First-principles data

formula & symmetry & case & method & lowest optical phonon frequency at Γ (imaginary shown as negative) [1/cm] \\
\hline
Ag2 Au1 Mg3 Pd6 & C2/m & +1.6% biaxial strain in the (001) plane & DFT (PBEsol) & 57.14 \\
O4 Sb1 Sc1 & Cmmm & - & MACE-MPA-0 (machine-learned potential) & 127.0 \\